La2NiAl4Ge2 (space group I4/mmm), -1.2% biaxial strain in the (100) plane by r2SCAN → mean density of states in a window of roughly ±0.2 eV centred on E<sub>F</sub> 0.496 states/eV per atom, ΔE vs. the undeformed cell 3.405 meV/atom, mean in-plane normal stress in the tension-positive convention -2.264 GPa
tetragonal Mn<sub>8</sub>Sn (space group I4/mmm), +1% [001] uniaxial strain by optB86b-vdW → mean density of states in a window of roughly ±0.2 eV centred on E<sub>F</sub> 1.211 states/eV per atom
hexagonal Pt<sub>2</sub>Si (space group P6<sub>3</sub>/mmc) by rSCAN → mean density of states in a window of roughly ±0.2 eV centred on E<sub>F</sub> 0.366 states/eV per atom
SnGeTe3 (space group P-31m), -3% biaxial strain in the (0001) plane by SCAN → mean density of states in a window of roughly ±0.2 eV centred on E<sub>F</sub> 0.303 states/eV per atom
Cu3BiTe4 (space group I-42m) by r2SCAN → mean density of states in a window of roughly ±0.2 eV centred on E<sub>F</sub> 0.552 states/eV per atom
rhombohedral Al<sub>2</sub>Ga<sub>2</sub>N<sub>3</sub>P (space group R3m) by SG4 → mean density of states in a window of roughly ±0.2 eV centred on E<sub>F</sub> 0.099 states/eV per atom
SrCo<sub>2</sub>SiGe (space group I4mm) by r2SCAN → mean density of states in a window of roughly ±0.2 eV centred on E<sub>F</sub> 0.347 states/eV per atom
AgPd2Zn (space group P4/mmm), started as Cmmm by r2SCAN → mean density of states in a window of roughly ±0.2 eV centred on E<sub>F</sub> 0.190 states/eV per atom, mean carrier speed at the Fermi energy 7.729 10⁵ m/s, G<sub>Hill</sub> 33.07 GPa, Hill-averaged Young's modulus 92.32 GPa, E − E(Fm-3m) 11.00 meV/atom, ν<sub>VRH</sub> 0.396
hexagonal AgLa<sub>3</sub>Mg<sub>3</sub>Pt<sub>2</sub> (space group P-62m) by rVV10 → mean density of states in a window of roughly ±0.2 eV centred on E<sub>F</sub> 0.771 states/eV per atom
monoclinic Se<sub>3</sub>Ta<sub>2</sub> (space group P2<sub>1</sub>/m) by r2SCAN → mean density of states in a window of roughly ±0.2 eV centred on E<sub>F</sub> 0.401 states/eV per atom
monoclinic Au<sub>2</sub>Pd<sub>6</sub>V (space group C2/m), applied [001]–[010] shear of +1.5% by PBEsol → mean density of states in a window of roughly ±0.2 eV centred on E<sub>F</sub> 0.988 states/eV per atom, spin polarization ratio near the Fermi energy 28.86 %, maximum atom-resolved spin moment 0.708 Bohr magnetons, ΔE vs. the undeformed cell 1.007 meV/atom, tangential stress 1.451 GPa
orthorhombic SnZr<sub>3</sub> (space group Cmcm) by r2SCAN → mean density of states in a window of roughly ±0.2 eV centred on E<sub>F</sub> 0.709 states/eV per atom
rhombohedral PdTa (space group R-3m) by LDA+SOC → mean density of states in a window of roughly ±0.2 eV centred on E<sub>F</sub> 0.773 states/eV per atom, mean carrier speed at the Fermi energy 5.174 10⁵ m/s, G<sub>Hill</sub> 74.97 GPa, Hill-averaged Young's modulus 202.8 GPa, E − E(P4/nmm) 216.2 meV/atom, ν<sub>VRH</sub> 0.353
cubic NpS (space group Fm-3m) by LDA → mean density of states in a window of roughly ±0.2 eV centred on E<sub>F</sub> 3.098 states/eV per atom, mean carrier speed at the Fermi energy 1.071 10⁵ m/s, spin polarization ratio near the Fermi energy 79.58 %, G<sub>Hill</sub> 56.79 GPa, Hill-averaged Young's modulus 147.0 GPa, single-crystal elastic constant C11 336.0 GPa
rhombohedral C<sub>3</sub>Cr<sub>2</sub>Hf<sub>2</sub> (space group R3m) by SCAN (remark: doubtful: the average over energy may be far from the value at the Fermi level itself, and can even change the other way) → mean density of states in a window of roughly ±0.2 eV centred on E<sub>F</sub> 0.245 states/eV per atom
monoclinic Ca<sub>2</sub>N<sub>2</sub>Ni (space group C2/m), -1% [010] uniaxial strain by r²SCAN+rVV10 → mean density of states in a window of roughly ±0.2 eV centred on E<sub>F</sub> 0.261 states/eV per atom, ΔE vs. the undeformed cell 0.890 meV/atom, applied uniaxial stress (σ > 0 for tension) -1.925 GPa